Crystal	Space group	Case	Method	Remark	Energy with respect to the ferromagnetically initialized state [meV per Ni atom]
InNiF6	No. 148	no spin	r2SCAN	doubtful: it includes the strain energy of another functional's geometry	503.7
NiNbGe2	No. 129	spins alternating (110) planes	r2SCAN	doubtful: it includes the strain energy of another functional's geometry	32.88
Pt2NiZn	No. 139	no spin	PBEsol	-	36.70
Cu3Au-type PtNi3	-	no spin	RPA@PBEsol	doubtful: it includes the strain energy of another functional's geometry	55.03